First-principles data

crystal; space group; system; theory; remark; result
rutile SnO2; P42/mnm; vanadium (V, which isn't a vacancy) on Sn's site, net spin 0 μB at charge +1 and 1 μB at charge 0; r2SCAN; such barriers missed their lab check, and real ones can be far lower; "ΔE_b for electron capture, q = +1 (classical, from potential energy curves along the configuration coordinate) 0.02 eV; E_b (Marcus), electron capture, q = +1 0.02 eV; ΔE_b for hole capture, q = 0 (classical, from potential energy curves along the configuration coordinate) 0.00 eV; ΔE_b for h⁺ capture (Marcus), initial charge state 0 0.00 eV"
boundary diffusion of Ta in hcp Ru along the (10-12)[1-210] symmetric tilt boundary; -; -; r2SCAN; this method missed its lab check; "[1-210] diffusion activation energy, migration plus any defect formation 3.93 eV; [10-1-1] diffusion activation energy, migration plus any defect formation 4.48 eV; activation energy in the easiest direction minus the bulk value -1.16 eV; segregation-corrected activation energy difference, Q_gb + E_seg − Q_bulk (easiest direction) -1.67 eV"
HfSiO4; I41/amd; Zn on Hf's site, net spin 1 μB at charge -1 and 0 μB at charge -2; HISS; "one charge is never the lowest (negative U); such values missed their lab check"; "lattice relaxation energy in charge state -1, starting from the relaxed structure of charge state -2 1.24 eV; HR factor, q = -1, starting at the q = -2 geometry 34; accepting-mode phonon energy ħΩ for charge state -1, along the -1/-2 configuration coordinate 31 meV; lattice relaxation energy in charge state -2, starting from the relaxed structure of charge state -1 1.57 eV; HR factor, q = -2, starting at the q = -1 geometry 40; accepting-mode phonon energy ħΩ for charge state -2, along the -1/-2 configuration coordinate 34 meV"
transition state in the aqueous cleavage of the Ge-H bond of Ge(GeH3)(SiH3)2-H (a cluster model of SiGe) by F⁻; -; "3 further explicit waters, etchant at 1 mol/L, direct path with no adduct; at this point: Ge-F forms, Ge-H breaks and H transfer"; ωB97M-V/SMD//B3LYP-D4; -; "WBI of the Ge–H bond to the leaving group 0.10; charge of the central Ge in Knizia's intrinsic atomic orbital scheme 0.34 e; q_IAO(leaving H) -0.18 e; Wiberg bond index of the forming Ge–F bond 0.48"
clean (0001) face of β-Si3N4; -; "reaction SiCl3* → SiCl2* + Cl* (further dissociation; following Si2Cl6 → SiCl3* + SiCl3*; the grafted Si is bonded to one N of the surface; SiCl3 = trichlorosilyl), 1.50 nm² surface cell"; transition-state theory on rev-vdW-DF2//r²SCAN+rVV10; "not checked against measurements; the starting surface has a lower form"; "log10 of the rate constant in s⁻¹ at 100 °C 5.5; log10 of the rate constant in s⁻¹ at 200 °C 7.0; log10 of the rate constant in s⁻¹ at 300 °C 8.0; log10 of the rate constant in s⁻¹ at 400 °C 8.7"
Rh substituting for one Ti atom 4.2 Å below the (100) surface of TiN; -; -; RPBE on rescaled rev-vdW-DF2 geometries; the same calculation in rev-vdW-DF2 missed its lab check on pure metals; Rh_Ti defect formation energy with chemical potentials from solid Rh and solid Ti 5.48 eV
a shorted capacitor of wurtzite Al0.67Sc0.33N (0001) between Mo(110) electrodes; -; 8 cation planes thick, ordered alloy with zigzag chains of the rarer cation, bcc Mo strained to fit the film, single domain, with Si in place of all the outermost cations at its top interface; TASK on r²SCAN+rVV10 geometries; "not checked against measurements; an interface reacted"; Δ[(φ_n,top + φ_n,bottom)/2] between polarization states (up − down) 0.46 eV
Sr/Si co-doped zinc-blende GaN (8.33% Sr and 8.33% Si, as fractions of cation sites); -; relaxed lattice parameters and positions (zero stress), one Ga40Sr4Si4N48 SQS, no configurational averaging; r²SCAN+rVV10; -; cell volume per cation 23.44 Å³
hydroxylated monoclinic ZrO2(001) (bridging OH density 7.5 nm⁻²); -; "band of the bend of OH bonded to two Zr (the 2nd highest in wavenumber of 3 such; 3 modes per cell) at the reacting site before the step O-H* + MoO2Cl2 → O-MoO2Cl* + HCl, cell area 1.1 nm²"; PBEsol; such values missed their lab check in r2SCAN+rVV10; intensity-weighted ⟨ν̃_harm⟩ 653 cm-1
pristine monoclinic HfO2(001); -; "surface Hf atom (bonded to 6 O, and to F of the adsorbate; 1.2 Å below the adsorbate-free surface's top heavy atom) beside intact adsorbed BF3, θ = 0.95 nm⁻²"; HSE06 ΔSCF on r²SCAN+rVV10 geometries; "its lab check passed, but had no case like this; the surface is metastable, as it has a lower form; partly dissociated, with a bond stretched by over 18%; at best metastable, as a reacted form is lower; a bond of the surface opens; less sure for a transition metal in a compound"; ΔBE(Hf 4f7/2) vs. the substrate peak 0.17 eV
ordered Mg0.5Zn0.5O; Pmc21, orthorhombic; lithium on the magnesium site (Li_Mg), atomically ordered alloy, each species in equilibrium with its pure elemental phase; HSE06; "a lower state may be missing; not checked against measurements"; "ΔH_f (E_F = E_VBM + E_g/2) 2.98 eV; lowest-formation-energy charge state at midgap -1 e; formation energy (charge +1, Fermi level at VBM) 3.62 eV; formation energy (charge 0, Fermi level at VBM) 4.12 eV; formation energy (charge -1, Fermi level at VBM) 4.91 eV"
TiO2(101) (anatase, clean surface); -; ordered monolayer of the thiol C7H8S (R-SH → RS* + H*, R = benzyl, H* on a surface anion), areal density 3.45 nm⁻², 2-molecule supercell; BEEF-vdW on rev-vdW-DF2 geometries; "not checked against measurements; protons moved, so the layer isn't quite the equation's product"; grafting energy per molecule from the vapour onto the ungrafted surface (favourable when negative) -0.77 eV
Ga on Hf's site near the interface of amorphous HfO2 on amorphous InGa3Zn2O8; -; 1.5 Å into the amorphous HfO2 from interface 2, at a site bonded to 6 O; TASK; "one site in one model; shallow levels aren't counted; includes a wider rearrangement of the stack"; "stable charge state at the VBM of amorphous InGa3Zn2O8 1 e; equilibrium charge state at E_F = E_C in a-InGa3Zn2O8 -1 e"
Al2O3(0001) (α phase, clean surface); -; C atom (bonded to 3 H and F) of intact adsorbed CH3F, θ = 0.73 nm⁻²; HSE06 ΔSCF on r²SCAN+rVV10 geometries; "its lab check passed, but had no case like this; less sure, as electrons probably drifted into a level that the hole pulls down"; BE(C 1s) relative to E_vac of the surface prior to adsorption (single-line experimental calibration) 293.58 eV
amorphous SiO2 with 1.4 × 10¹⁴ free OH groups/cm²; -; "etch step (*O)2SiF2 + HCl(g) → (*O)SiClF2 + *OH (HCl breaking the Si-O back bond; once the site has reacted with 1 HF), reacting Si: initial d(Si-F) = 1.58, 1.58 Å, d(Si-O) = 1.59, 1.61 Å, 1.59 Å bond broken, 1.45 nm² supercell"; r²SCAN+rVV10; "this method missed its lab check on barriers; one patch of a glass that a learned potential made; one site of one small amorphous model; the surface is metastable, as it has a lower form"; "activation barrier relative to the adsorbed reactants 1.31 eV; transition-state energy relative to the separated reactants 0.92 eV; backward activation energy E_a,b 0.71 eV; overall E_a (max. rise from any state to a later state) 1.31 eV"
4H-SiC; -; complex of scandium on the silicon site and antisite silicon on the carbon sublattice (Sc_Si–Si_C), charge-state-specific ground-state geometry; HSE06; not checked against measurements; "E_f(strained) − E_f(unstrained) for q = +3 at E_F = E_VBM, hydrostatic ΔV/V_0 = -1.5% 231 meV; E_f(strained) − E_f(unstrained) for q = +3 at E_F = E_VBM, hydrostatic ΔV/V_0 = +1.5% -231 meV; ΔE_form (-2% biaxial strain, (001) plane, q = +3, E_F at VBM) 458 meV; ΔE_form (+2% biaxial strain, (001) plane, q = +3, E_F at VBM) -66 meV; change in defect formation energy at -1% strain under uniaxial stress along [100] for charge state +3, most favorable orientation, Fermi level at the VBM 119 meV; change in defect formation energy at +1% strain under uniaxial stress along [100] for charge state +3, most favorable orientation, Fermi level at the VBM -16 meV"
amorphous InGaZnO4 slab bearing 6.9 OH per square nanometer of surface; -; "band of the Ga-O stretch of O bonded to Ga and Mo (mixed with the Mo-O stretch of O bonded to Ga and Mo; the higher in wavenumber of 2 such; one mode per cell) at the reacting site after the step O-H* + O-MoO2Cl* → (O)2MoO2* + HCl (earlier: MoO2Cl2 binds at O-H and loses Cl as HCl), cell area 1.2 nm²"; PBEsol; "not checked against measurements; one small patch, and a learned potential made the glass; the product may have lower forms"; out-of-plane IR intensity per cell 4.4 km/mol
surface reaction BCl(ads) → B(ads) + Cl(ads) on Rh(100); -; -; harmonic transition-state theory on rev-vdW-DF2; "this method missed its lab check on barriers; the saddle has no imaginary mode on a rigid slab"; "decadic logarithm of the forward rate coefficient in s⁻¹ at 200 °C 9.6; decadic logarithm of the forward rate coefficient in s⁻¹ at 300 °C 10.1; decadic logarithm of the forward rate coefficient in s⁻¹ at 400 °C 10.4; log10 of the site-normalized backward rate constant in s⁻¹ at unit coverages, 300 °C 4.3"
one N atom on free-standing monolayer h-BN with a four-atom hole (one B and its three neighbours); -; -; r²SCAN+rVV10; "not checked against measurements; roughly relaxed, and needn't be a minimum or a saddle"; energy relative to the free atom held at the neck of the widest channel 1.25 eV
AlLuSi; Cmcm, orthorhombic; (001) single crystal, in-plane transport perpendicular to [100], fully diffuse surface scattering (p = 0); r²SCAN + a Boltzmann size-effect model; "not checked against measurements; its bulk resistivity comes from a calculation that missed its lab check"; "resistivity of a 5 nm wide square wire at 295 K 98.6 micro-ohm cm; resistivity of a 10 nm wide square wire at 295 K 61.5 micro-ohm cm; resistivity of a 20 nm wide square wire at 295 K 42.8 micro-ohm cm"
β-Ga2O3; -; mercury on the gallium site (Hg_Ga), charge +1, spin 1, on the Ga site with 6 O at a mean 2.00 Å, about Cs symmetry, nucleus: Ga with 4 O at 1.82 to 1.86 Å, 3.39 Å from the atom with the most spin, mean of 2 alike; HSE06; -; "nuclear quadrupole coupling constant (NQCC) of gallium-69 15.4 MHz; quadrupolar asymmetry parameter η_Q 0.34; integrated spin magnetization in the atom's Voronoi volume 0.000 electrons; site-projected net spin of s character (PAW sphere) -0.002 electrons; PAW-sphere p spin population of the atom -0.002 electrons; N_d↑ − N_d↓ in the atom's PAW sphere 0.004 electrons"
decomposition of Ni(CH2CHCH2)2* to Ni(CH2CHCH2)(CH2CCH2)* + H* over silicon-terminated NiSi2(111) with preadsorbed nickel (15.6 atoms/nm²); -; surface cell area 1.15 nm²; harmonic transition-state theory on rev-vdW-DF2; "this method missed its lab check on clean surfaces' barriers; may be too fast, as any rise to the separated fragments isn't counted"; common logarithm of the reaction probability per molecule striking the surface from the gas at 300 °C 0.0
Al2Pt; Fm-3m, cubic; fluorite structure, uniaxial compression along [100], other stress components relaxed; r2SCAN; past the first instability in r2SCAN; "transverse strain perpendicular to the loading direction and to [010] at 24% compressive strain 9.7 %; transverse strain perpendicular to the loading direction and to [010] at 26% compressive strain 10.4 %; transverse strain perpendicular to the loading direction and to [010] at 28% compressive strain 11.2 %; transverse strain perpendicular to the loading direction and to [010] at 30% compressive strain 12.1 %"
bimolecular gas-phase exchange TaBr5 + BCl3 → TaBr4Cl + BBrCl2; -; -; transition-state theory with Eckart tunneling on ωB97M-V//ωB97X-D3(BJ); not checked against measurements; "log10 of the high-pressure-limit rate constant (cm³ molecule⁻¹ s⁻¹) at 100 °C -16.4; log10 of the high-pressure-limit rate constant (cm³ molecule⁻¹ s⁻¹) at 200 °C -16.1; log10 of the high-pressure-limit rate constant (cm³ molecule⁻¹ s⁻¹) at 300 °C -15.9; log10 of the high-pressure-limit rate constant (cm³ molecule⁻¹ s⁻¹) at 400 °C -15.7"
hexagonal La2O3; P-3m1; Co on La's site, charge 0, spin 2, about Cs symmetry, nucleus: Co with 4 O at 1.83 to 1.95 Å, part of the defect and with the most spin; HSE06; "transition-metal guests' couplings missed their lab check; the orbital term is left out, and may be large"; "principal component of A(⁵⁹Co) with the smallest absolute value -28.5 MHz; ⁵⁹Co HFC principal value A_ii of intermediate magnitude -162 MHz; ⁵⁹Co principal hyperfine coupling constant of largest magnitude -169 MHz; cobalt-59 Fermi contact coupling due to core polarisation -195 MHz"
polar Pca2₁ phase of Hf0.5Zr0.5O2 with 6.25 cat.% La and 6.25 cat.% Ta; -; film orientation (001), biaxial strain +2%, one Hf14Zr14La2Ta2O64 SQS, switching path: uniform, polar ↔ spacer layer swap; PBEsol; not checked against measurements; "activation barrier for ferroelectric switching 10.1 meV per formula unit; energy of the switched state relative to the initial state, with the dopant sites unchanged -4.3 meV per formula unit; half the switched polarization along c 43.7 μC/cm2"
ZB GaAs; -; complex of nitrogen on the arsenic site and an arsenic-site vacancy (N_As–V_As), charge +1, C1 symmetry, local vibrational mode: the highest of 3, mainly a stretch of Ga-N; r2SCAN; the cell may be too small; "harmonic frequency ω 522 cm-1; harmonic frequency calculated in the 64-atom host supercell with one k-point 533 cm-1; harmonic frequency ω with nitrogen-15 substituted for the defect's nitrogen-14 atom 506 cm-1"
aqueous-phase reaction of OH⁻ with SiH2(SiH3)-SiH3 (Si cluster model) that breaks the Si-Si bond; -; no additional explicit waters, 1 M etchant, associative pathway; PBE0-D3(BJ)/SMD//B3LYP-D4; "this method missed its lab check; no saddle was found, so a constrained structure stands in for it; with so few waters the separated reactants lie too high, so the etchant seems too reactive"; relative Gibbs energy of TS2 (Si-Si cleavage, 25 °C, separated reactants = 0) 6.4 kJ mol⁻¹
zincblende AlAs; -; hydrogen at an interstitial site (H_i), N↑ − N↓ equivalent to 1 μB at q = 0 and 0 μB at q = -1; HISS; "one charge is never the lowest (negative U); such values missed their lab check"; "accepting-mode phonon energy ħΩ for charge state 0, along the 0/-1 configuration coordinate 23 meV; lattice relaxation energy in charge state -1, starting from the relaxed structure of charge state 0 1.02 eV; HR factor, q = -1, starting at the q = 0 geometry 41; accepting-mode phonon energy ħΩ for charge state -1, along the 0/-1 configuration coordinate 25 meV; emission linewidth at 0 K for electron capture by the 0 charge state 0.36 eV"
amorphous In-Ga-Zn oxide (In:Ga:Zn = 2:1:3); -; "O atom (of a hydroxyl; neighbours In at 2.16 Å (which has 6 O), Zn at 2.21 Å (5 O), In at 2.27 Å (6 O); H at 0.993 Å; 0.99 Å from the defect) at interstitial H (charge -1; as a hydroxyl; nearest metals Zn at 2.4 Å, Ga at 2.4 Å, In at 2.6 Å, In at 2.8 Å and Zn at 3.0 Å)"; r2SCAN; "such values missed their lab check; a learned potential made the glass; metals trap two of the electrons, and in HSE06 such forms are almost never as stable as charge +1; the sign means little, as η is near 1"; "¹⁷O NMR quadrupolar coupling parameter C_Q -4.57 MHz; η_Q 0.85"
diamond(100)-(2×1) surface whose dimer atoms each carry one H; -; etch step H2O2(g) → H2O (near the surface, with no covalent bond to it) + O (on a further C and a further H), with the surface's C-H parted (the first reaction of H2O2 near the C-C dimer bond of (*C)2(*CH)CH), 1.01 nm² surface cell; ωB97M-V//r²SCAN+rVV10 with a CCSD(T) cluster correction; not checked against measurements; "energy of adsorption before the reaction step (negative if bound) -0.20 eV; ΔE_rxn (separated reactants → product) -3.23 eV"
amorphous phase of In-Ga-Zn-O with 3:2:1 cation stoichiometry; -; "O atom (bonded to 3 In and 1 Ga; 3.98 Å from the defect) at an O vacancy with one H 6.8 Å away (charge +1; as H on metal; the missing O was bonded to 2 In, 1 Ga and 1 Zn; the metals nearest to the vacant site are Zn at 1.9 Å, In at 1.9 Å, Ga at 2.3 Å, In at 2.5 Å and In at 3.4 Å)"; HSE06 on r²SCAN geometries; "such values missed their lab check; a learned potential made the glass; includes a lasting rearrangement of the glass"; ¹⁷O NMR quadrupolar coupling parameter C_Q 2.25 MHz